formula  space group  case  method  remark  result
a-In–Ga–Zn–O with cation ratio In:Ga:Zn = 3:1:2  -  O atom (bonded to 2 In and 2 Zn; 2.81 Å from the defect) at an O vacancy holding two H (charge 0; as two H on metals; the missing O was bonded to 1 In, 1 Ga and 2 Zn; nearest metals Zn at 1.9 Å, Ga at 1.9 Å, Zn at 2.2 Å, In at 2.8 Å and Ga at 3.4 Å)  HSE06 on r2SCAN geometries  such values missed their lab check; a learned potential made the glass  quadrupole coupling C_Q of ¹⁷O -1.31 MHz
pristine W(110)  -  C atom (in C2H5; bonded to 3 H and C, and to W of the surface) of reacted EtI (split into C2H5 (on W) and I (on W)), adsorbate coverage of 0.88 per nm²  r2SCAN on r2SCAN+rVV10 geometries  other products may be lower  Bader charge of C (ground state) -0.06 e; Bader charge of C (with the core hole, counting its charge) -1.12 e; adsorbate's gain of Bader electrons with the core hole (which overstates the charge transfer) 0.58
a-HfO2 with a surface OH coverage of 6.7 per nm²  -  inhibitor layer of hexamethyldisilazane (bound by SiMe3(NHSiMe3) + H* → SiC3H9* + SiC3H11N), inhibitor coverage 0.8 nm⁻² (molecules), 1.19 nm² cell  r2SCAN+rVV10  one patch of a glass that a learned potential made; this layer may not form  fraction of the surface covered by the molecules' van der Waals spheres 0.25; diameter of the widest opening 9.0 Å; mean height of the molecules' top atoms above the surface 4.0 Å
a-InGaZnO4 (cooling rate 270 K/ps)  -  Ga atom (bonded to 4 O; 3.47 Å from the defect) at an O vacancy (charge +2; the missing O was bonded to 1 In, 1 Ga and 1 Zn; nearest metals Zn at 2.1 Å, In at 2.5 Å, Ga at 3.0 Å, Ga at 3.1 Å and Ga at 3.5 Å)  LAK on r2SCAN geometries  such values missed their lab check; a learned potential made the glass  quadrupole coupling C_Q of ⁷¹Ga -22.6 MHz
the gas-phase reaction ZrCl3(NHiPr) → ZrHCl3 + HN=CMe2  -  -  transition-state theory on ωB97M(2)//PBE0-D3(BJ)  not checked against measurements; the saddle lies below the separated products  log10 of the high-pressure rate constant in s⁻¹ (200 °C) -5.1; log10 of the high-pressure rate constant in s⁻¹ (300 °C) -1.0; log10 of the high-pressure rate constant in s⁻¹ (400 °C) 1.2
the gas-phase dissociative ionization e⁻ + SnF2Cl → SnF2 + Cl⁺ + 2 e⁻  -  -  ωB97M-V//ωB97X-D3(BJ)  not checked against measurements  thermochemical threshold energy at 0 K 14.55 eV
α-quartz SiO2  -  C-C pair (C(O)–C(Si)), charge +1, C1 symmetry, atom: the defect's C with the shorter distance to its nearest O, with 2 O and 1 C as neighbours  r2SCAN  -  on-site force constant (stiffest axis, with all other atoms held) 69.5 eV/Å²; on-site force constant (middle axis, with all other atoms held) 63.5 eV/Å²; on-site force constant (softest axis, with all other atoms held) 19.4 eV/Å²
HCN* → CN* + H* on the Si-terminated tetragonal MoSi2(112) surface  -  -  r2SCAN+rVV10//rev-vdW-DF2  not checked against measurements; the surface itself rearranges  reaction energy (each species adsorbed separately) 0.19 eV
the reaction RuF5* → RuF4* + F* on Ru/Si-terminated CsCl-type RuSi(110)  -  -  optB88-vdW//rev-vdW-DF2  the same calculation in rev-vdW-DF2 missed its lab check  activation barrier from the adsorbed reactant 0.89 eV; energy of the transition state relative to the gas-phase reactant -3.78 eV
scission of surface-bound SiHOH into surface-bound OH and SiH on Ru(0001)  -  -  optB88-vdW//rev-vdW-DF2  the same calculation in rev-vdW-DF2 missed its lab check; a bond is so stretched that an adsorbate may be little more than its pieces; the barrier may be far too high, as the path may not begin at the reactant's lowest pose  activation barrier from the adsorbed reactant 1.31 eV
YAG (Y3Al5O12)  Ia-3d  interstitial As  r2SCAN with HSE06 band edges  a lower state may be missing; the host's gap may be too narrow  transition level above valence band (+1/-1) 4.44 eV; transition level below conduction band (+1/-1) 1.81 eV
initially clean m-ZrO2(-111) with an adsorbed HCl density of 10.5 × 10¹⁴ cm⁻²  -  removal of one surface atom as ZrCl4(g), surface area of 1.33 nm² per cell  RPBE//r2SCAN+rVV10  not checked against measurements; a rebuilt layer, which a real surface needn't reach; an upper bound  removal energy (at the easiest site found, with any ligands taken from the surface) -0.23 eV
H-passivated Si(111) slab, one H per top Si atom, with 5.2 HCl per square nanometre adsorbed on it  -  reaction HCl(g) → HCl(surface, split or whole), surface area of 1.15 nm² per cell  RPBE//r2SCAN+rVV10  r2SCAN+rVV10 missed its lab check on metals; a rebuilt layer, which a real surface needn't reach  mean reaction energy (from zero up to this coverage) -0.38 eV; mean reaction energy (from 3.5 per nm² up to this coverage) -0.52 eV
an O vacancy in amorphous In-Ga-Zn oxide (In:Ga:Zn = 2:1:1)  -  171-atom sample no. 8, Fermi level at the conduction band minimum, against ½O2  r2SCAN  a learned potential made the glass; not checked against measurements  lowest formation energy plus long-range migration barrier (charge +2) 3.14 eV
bare Mo(110) surface  -  reaction SiMe2(NMe2)2 → C6H17N2Si* + H* (by C-H scission; SiMe2(NMe2)2 = bis(dimethylamino)dimethylsilane), A = 1.12 nm² per cell  r2SCAN+rVV10  this method missed its lab check on barriers; crowded by its periodic images  activation barrier (from the adsorbed state) 0.31 eV
(001) silicon with a nitrided SiO2 dielectric  -  Si atom (bonded to 3 O at 1.60 to 1.63 Å and 1 S at 2.10 Å; bonded to the added S; 2.2 Å into the amorphous SiO2 from the interface) at an N dangling bond (backed by two Si) with S in place of the N (charge 0; 2.1 Å into the amorphous SiO2 from the interface) in a stack  PBEsol ΔSCF on HSE06 geometries  atoms' shifts narrowly missed their lab check; one small model of the interface; the frozen core made Si's shifts 12% too large in test molecules; includes this model's interface dipole  core-level Si 2p binding-energy shift (relative to the mean line inside the Si without the defect) 3.20 eV; initial-state part of the Si 2p shift (relative to the mean line inside the Si without the defect) 1.53 eV; final-state (screening) part of the Si 2p shift (relative to the mean line inside the Si without the defect) 1.67 eV